GW (G₀W₀@HSE06) predicts that Ruddlesden-Popper Ba2ZrO4 (I4/mmm) has a calculated band gap of 5.60 eV.